Calculated properties

formula, system, method, remark, activation energy of the vacancy hop relative to that of Ni itself (difference in barriers minus vacancy binding) [eV]
substitutional W on the Ni site in amorphous Ni50Zr50, average over sites, PBEsol on r2SCAN geometries, the same calculation in r2SCAN missed its lab check; a learned potential made the glass; only 1 site gave a value; sites were chosen for an easy hop of the host's atom, 0.24
substitutional Ag on the Ni site in amorphous Ni50Zr50, average over sites, RPBE on r2SCAN geometries, the same calculation in r2SCAN missed its lab check; a learned potential made the glass; only 1 site gave a value; sites were chosen for an easy hop of the host's atom, -0.20